Calculated properties

Calculations on m-HfO$_{2}$ with PBEsol yield a closest interatomic contact involving hafnium of 2.041 Å.